Formula & Case & Method & Remark & ²⁹Si A-tensor principal component of least magnitude [MHz] & Middle principal silicon-29 HFC value by magnitude [MHz] & Largest-magnitude principal value of the ²⁹Si hyperfine tensor [MHz] \\
\hline
Si-I & Y at an interstitial site, charge +1, spin 1, about C3v symmetry, nucleus: Si with 4 Si at 2.31 to 2.55 Å and 1 Y at 2.57 Å, 2.57 Å from the atom with the most spin, mean of 3 alike & DFT-HSE06 & the ground state is unsure; the isotropic part lacks core polarization & -35.8 & -36.2 & -41.2 \\
4H-SiC & B dopant on a C site next to a B dopant on a C site, 4H polytype, charge -1, spin 1/2, on the quasi-cubic site of C and the quasi-cubic site of C, about Cs symmetry, nucleus: Si with 3 C at 1.89 to 1.91 Å and 1 B at 1.92 Å, 1.92 Å from the atom with the most spin, mean of 2 alike & DFT-HSE06 & the isotropic part lacks core polarization & 14.2 & 14.7 & 15.6 \\